amorphous InGaZnO4 of low density (4.75 g/cm³), O atom (bonded to 1 In and 2 Ga at 1.83 to 2.14 Å), defect-free, quenched sample 4 by LAK on r²SCAN geometries (remark: such values missed their lab check; a learned potential made the glass) -> quadrupole coupling C_Q of ¹⁷O 4.48 MHz
superlattice of alternating (111) layers of perovskite SrTiO$_{3}$ and CaTiO$_{3}$, 1/3 cation-plane stacking, zero stress, P21 symmetry, pseudocubic a ≤ b ≤ c by r²SCAN+rVV10 (remark: not checked against measurements) -> lattice constant a 3.827 Å, lattice constant b 3.836 Å, lattice constant c 3.836 Å, volume per formula unit 56.32 Å³, mean bond angle at the anions that join octahedra 157.7 degrees, largest deviation of a cell angle from 90° 0.5 degrees
interstitial C at the CoAl(110)/Si-terminated 3C-SiC(111) interface, one solute per 0.90 nm² of interface, lattice-matched at 8:11 surface cells with a 12.4° twist, mismatch strain of 3.1% and -3.3% taken up by SiC by r²SCAN (remark: this method missed its lab check; an idealized interface, with no sites tried inside the SiC; the host has moments that may be an artifact; may not be fully relaxed; the interface was relaxed in a higher electronic state; includes a transfer of charge that parted faces wouldn't have) -> Rice-Wang change in the work of separation per solute atom (negative if embrittling) (solute on the SiC fracture surface) -0.47 eV, change in the work of separation per area (solute on the SiC fracture surface) -0.08 J/m²
diamond cubic Si (space group Fd-3m), Al on Si's site next to interstitial Fe, in its lowest form at each charge by DD-r²SCAN -> relaxation volume (charge 0) 8.4 Å³, slope of the formation energy with tensile biaxial strain in the (001) plane (charge 0) -66 meV/%, slope of the formation energy with tensile strain under uniaxial stress along [110] (charge 0, minimum over orientations) -43 meV/%, slope of the formation energy with tensile strain under uniaxial stress along [110] (charge 0, maximum over orientations) -19 meV/%
beta-silicon nitride (space group #176), vacancy–boron defect pair (V$_\text{N}$–B$_\text{Si}$), charge +1, spin 1/2, on the N site with 3 Si at a mean 1.73 Å, about Cs symmetry, nucleus: Si with 3 N at 1.69 to 1.70 Å, with the most spin, mean of 2 alike by PBEsol on HSE06 geometries (remark: this charge is never the stable one; the isotropic part lacks core polarization) -> isotropic ²⁹Si hyperfine coupling a -226 MHz, axial ²⁹Si hyperfine coupling b (A∥ = a + 2b) -23.1 MHz
OH⁻ + MgH fragmentation channel in DEA to gaseous MgH(OH) by B2GP-PLYP-D3(BJ)//ωB97X-D3(BJ) (remark: not checked against measurements) -> thermochemical threshold energy at 0 K 2.99 eV
hydroxylated ($\bar{1}$11) face of monoclinic-phase HfO$_{2}$ with singly coordinated OH at 2.3 nm⁻² and bridging OH at 2.3 nm⁻², band of the O-H stretch of hydrogen-bonded OH bonded to two Hf (2 modes per cell) at the reacting site before the step O-H* + HfCl4 → O-HfCl3* + HCl, simulation cell of 1.3 nm² by rev-vdW-DF2 (remark: such values missed their lab check in r2SCAN+rVV10) -> harmonic wavenumber (intensity-weighted mean) 2947 cm-1
rutile tin dioxide (space group #136), interstitial lithium, best-case growth conditions for incorporation, μ_Li = -1.98 eV with the elemental standard state as zero by r²SCAN with HSE06 band edges (remark: a lower state may be missing; not checked against measurements) -> formation energy with Fermi level at valence band top (charge +1) -2.44 eV, formation energy with Fermi level in mid gap -1.01 eV